Within r²SCAN, SrZnAsH (space group P4/nmm) is found to have a distance to the next valence band of 0.00 eV.

Mg2CdZn2Te5 (space group I-4m2) was studied in r2SCAN+rVV10, where its distance to the next valence band equals 0.00 eV.

Within r²SCAN, Ti₄Sc₂Ba₆O₁₇ (space group P6₃/mmc, #194) is found to have a distance to the next valence band of 0.00 eV.

C₁₁H₉FN₂O₅ (space group P-1, #2) was studied in r2SCAN+rVV10, where its distance to the next valence band equals 0.04 eV.